DFT results

amorphous Al2O3 film with TiN(001) top and bottom electrodes, Al atom (bonded to 4 O at 1.86 to 1.99 Å and 1 N at 1.92 Å; 2.1 Å into the amorphous Al2O3 from the electrode's outer plane) in a stack by LAK ΔSCF on r2SCAN geometries (remark: atoms' shifts narrowly missed their lab check; one small model of the interface; the stack has a lower, rebuilt form; the oxide's binding energies are probably too high) → core-level Al 2p binding energy (from the Fermi level, calibrated to one measured line) 76.04 eV
IrSi growth on Si-terminated IrSi(011) (unit cell with b < a < c) by thermal ALD with sequential pulses of (η5-C5H5)Ir(C2H4)2 and Si3H8, doses: 10 Pa for 2 s then 100 Pa for 10 s, with 5 s purges by a mean-field microkinetic model on optB88-vdW//rev-vdW-DF2 (worse than guessing on published processes) (remark: this model missed its lab check; growth from the precursor alone may be false; the model has no sink for the precursor's carbon, so any that stays limits growth; no growth of IrSi, with solid C favoured; that may be false, as this functional puts deposition too far uphill) → net Ir growth per cycle (200 °C) 0.012 atoms/nm², net Si growth per cycle (200 °C) 0.020 atoms/nm²
W(110) with adsorbed CF2O by r2SCAN+rVV10//rev-vdW-DF2 (remark: the same calculation in rev-vdW-DF2 missed its lab check on binding energies; some starts fell apart, so it may be short-lived) → harmonic free energy of adsorption at 10 Pa (200 °C) -0.40 eV, harmonic free energy of adsorption at 10 Pa (300 °C) -0.15 eV, harmonic free energy of adsorption at 10 Pa (400 °C) 0.10 eV
rutile SnO2 [P42/mnm], Er on Sn's site, charge -1, no free-carrier scattering, 1e20 defects/cm³ by PBEsol (partly with r2SCAN force constants) + T-matrix and Boltzmann transport (remark: the same calculation in r2SCAN missed its lab check on dopants that give free carriers; the defect's scattering is probably a little low) → mean phonon-defect scattering rate (1.5 THz) 3.2 ns⁻¹, mean phonon-defect scattering rate (2 THz) 86 ns⁻¹, mean phonon-defect scattering rate (3 THz) 47 ns⁻¹, mean phonon-defect scattering rate (4 THz) 39 ns⁻¹, mean phonon-defect scattering rate (6 THz) 65 ns⁻¹, mean phonon-defect scattering rate (8 THz) 44 ns⁻¹
amorphous SiO2 film surface with an areal OH density of 4.1/nm², reaction O-H* + Ru(cymene)(chd) → O-Ru(cymene)(chd·H)* (Ru(cymene)(chd) = (1,3-cyclohexadiene)(p-cymene)ruthenium), 1.45 nm² cell by ωB97M-V//r2SCAN+rVV10 (remark: not checked against measurements; one patch of a glass that a learned potential made; the slab has a lower form) → reaction energy (from the separated reactants to the adsorbed products) -1.32 eV
H segregated at the Σ5 (310)[001] symmetric tilt grain boundary in bcc Mo, one solute atom per 0.78 nm² by r2SCAN (remark: not checked against measurements) → free-surface segregation energy from an interstitial site in bulk Mo (negative if bound) (solute at its most stable site on either fracture surface) -1.38 eV
Co(CH2CHCH)(CO)3 adsorbed on Al/Co-terminated CoAl(110) by RPBE//rev-vdW-DF2 (remark: the same calculation in rev-vdW-DF2 missed its lab check; the program warned about an electronic state; some starts fell apart, so it may be short-lived) → formation energy (against Co(s), CH4(g), H2O(g) and H2(g)) 8.27 eV
gas-phase decomposition of the NbO(NH2)2⁻ anion to NH2⁻ and neutral NbO(NH2) by ωB97M-V//ωB97X-D3(BJ) (remark: not checked against measurements) → dissociation energy at 0 K 4.50 eV
the reaction MoO(NH)* → MoON* + H* on Mo/N-terminated β-Mo2N(001) by harmonic transition-state theory on r2SCAN+rVV10//rev-vdW-DF2 (remark: the same calculation in rev-vdW-DF2 missed its lab check on barriers) → log10 of the forward rate constant in s⁻¹ (200 °C) -3.3, log10 of the forward rate constant in s⁻¹ (300 °C) -0.4, log10 of the forward rate constant in s⁻¹ (400 °C) 1.7, log10 of the backward rate constant in s⁻¹ (300 °C, per site at unit coverages) 3.8
(0001) surface of cobalt with all fcc hollow sites occupied by hydrogen atoms, reaction SiMe3(NMe2) → C5H14NSi* + H* (by C-H scission; SiMe3(NMe2) = (dimethylamino)trimethylsilane), 0.84 nm² cell, gas at 10 Pa by transition-state theory on r2SCAN+rVV10 (remark: this method missed its lab check on sticking probabilities; another reaction may be faster; its electronic state is in doubt) → log10 of the reverse rate constant in s⁻¹ (250 °C) 10.2
single K atom on suspended h-BN monolayer with a tetravacancy centred on one N whose 6 edge atoms are substituted by O by r2SCAN+rVV10 (remark: this method missed its lab check) → binding energy (at its deepest site, against the free atom, positive if bound) 1.03 eV, energy relative to the free atom (at the transition state for passing through) -0.86 eV, energy relative to bulk K (at its deepest site) -0.11 eV, energy relative to bulk K (at the transition state for passing through) 0.06 eV, energy relative to an adatom on the pristine sheet (at its deepest site) -0.83 eV, energy relative to an adatom on the pristine sheet (at the transition state for passing through) -0.66 eV
4H-SiC, N_C-C_Si associate, 4H polytype, charge +1, on the Si site with 4 C at 1.88 to 1.89 Å and the C site with 4 Si at 1.88 to 1.90 Å, atom: Si with 1 N at 1.78 Å and 3 C at 1.87 to 1.89 Å, 1.8 Å from the defect by PBEsol ΔSCF on r2SCAN geometries (remark: such values missed their lab check; the frozen core may make Si's shifts 10 to 20% too large) → core-level Si 2p binding-energy shift (relative to the same site in the perfect crystal) 0.61 eV, core-level Si 2p binding-energy shift (relative to the mean over Si's sites in the perfect crystal) 0.59 eV
hydroxylated monoclinic HfO2(-111), with 2.3 terminal OH and 2.3 bridging OH per nm², Xe atom (bonded to Hf of the surface) of reacted XeF2 (split into Xe (on Hf) and 2 × F (on Hf)), coverage 0.76 per nm² by PBEsol ΔSCF on r2SCAN+rVV10 geometries (remark: its lab check passed, but had no case like this; other products may be lower) → core-level Xe 3d5/2 binding energy (from the vacuum level of the adsorbate-free surface, calibrated to one measured line) 675.62 eV
Zr at the coincidence interface of Cu(111) with Si-terminated 3C-SiC(111), one solute atom per 0.72 nm², matched at 13:9 surface cells, rotated by 13.9°, SiC strained by -1.4% and -1.4% by RPBE (remark: the same calculation in r2SCAN missed its lab check; an idealized interface, with no sites tried inside the SiC; the conductor would break within itself first) → Rice-Wang change in the work of separation per solute atom (negative if embrittling) (solute on the Cu fracture surface) 1.04 eV
gas-phase DEA reaction ClF5 + e⁻ → ClF4⁻ + F by PBE0-D3(BJ)//ωB97X-D3(BJ) (remark: not checked against measurements) → thermochemical threshold energy at 0 K -3.53 eV
O in place of one Ti atom 0.6 Å below the Si/Ti-terminated C54-TiSi2(131) surface, axes a < b < c, O relaxes off the site by BEEF-vdW on rescaled rev-vdW-DF2 geometries (remark: the same calculation in rev-vdW-DF2 missed its lab check on pure metals; metastable, as the impurity lies lower away from the site) → substitution energy (O taken from gaseous H2O minus H2, Ti returned to solid Ti) 1.33 eV, segregation energy (from the like site 4.6 Å deep, negative if this site is favored) -2.28 eV
non-crystalline HfF4, reaction Hf* + 4 F* + 4 Hacac(g) → Hf vacancy + Hf(acac)4(g) + 4 HF(g) at a top Hf atom (originally bonded to 6 F), 1.39 nm² cell by rev-vdW-DF2//r2SCAN+rVV10 (remark: r2SCAN+rVV10 missed its lab check on which materials etch; one site of one small amorphous model) → overall reaction energy per atom removed 2.58 eV
gas-phase reaction Ir(EtCp)(CO)2 → Ir(CO)2 + EtCp by a collision-limit estimate on CCSD(T)//PBE0-D3(BJ) (remark: not checked against measurements; spin-orbit coupling is treated only roughly) → log10 of an upper bound on the high-pressure rate constant in s⁻¹ (200 °C) -24.7, log10 of an upper bound on the high-pressure rate constant in s⁻¹ (300 °C) -17.0, log10 of an upper bound on the high-pressure rate constant in s⁻¹ (400 °C) -11.5
m-Hf0.5Zr0.5O2 (011) slab in vacuum (P21/c, 8 cation layers), Hf and Zr in alternate planes, with 5 H2O taken up on each face per 38 Å² cell by r2SCAN+rVV10 (remark: not checked against measurements) → energy relative to the bulk monoclinic (P21/c) phase and free H2O at 0 K -247.5 meV per cation
W5Si3 [I4/mcm, no. 140], (100) top surface, current in that plane and perpendicular to [001], single crystal with fully diffuse surfaces by r2SCAN + a Boltzmann size-effect model (remark: not checked against measurements; its bulk resistivity comes from a calculation that missed its lab check) → square-wire resistivity at 295 K (5 nm wide) 75.2 μΩ cm, square-wire resistivity at 295 K (10 nm wide) 59.2 μΩ cm, square-wire resistivity at 295 K (20 nm wide) 51.6 μΩ cm
gaseous CF2CFCF2, name: pentafluoroallyl radical by ωB97M-V without VV10//ωB97X-D3(BJ) (remark: not checked against measurements) → mean static electronic polarizability 6.61 Å³
a-InGaZnO (In:Ga:Zn = 2:1:1), O atom (bonded to 4 In; 3.13 Å from the defect) at an O vacancy (charge +2; the missing O was bonded to 2 In and 1 Zn; nearest metals In at 2.2 Å, Zn at 2.4 Å, In at 2.4 Å, In at 3.1 Å and Zn at 3.2 Å) by r2SCAN (remark: not checked against measurements; a learned potential made the glass; without the cell's charged background, about 0.2 eV higher per unit of positive charge; with the core hole its sign may differ) → initial-state O 1s binding-energy shift (relative to its element's mean in the defect-free film) 0.27 eV, initial-state O 1s binding-energy shift (relative to the same atom without the defect) -0.08 eV
the reaction CH2CCH2* → CH2CCH* + H* on Si-terminated NiSi2(111) by harmonic transition-state theory on RPBE//rev-vdW-DF2 → log10 of the forward rate constant in s⁻¹ (200 °C) -2.4, log10 of the forward rate constant in s⁻¹ (300 °C) 0.3, log10 of the forward rate constant in s⁻¹ (400 °C) 2.3, log10 of the backward rate constant in s⁻¹ (300 °C, per site at unit coverages) 6.5, log10 of the reaction probability per collision from the gas (300 °C) -8.2
amorphous InGaZnO4 (a-InGaZnO4), Zn atom (bonded to 4 O at 1.89 to 2.01 Å) (the lower in coupling of 2 such), defect-free, quenched sample 6 by r2SCAN with semicore states (remark: such values missed their lab check; a learned potential made the glass) → quadrupole coupling C_Q of ⁶⁷Zn -21.1 MHz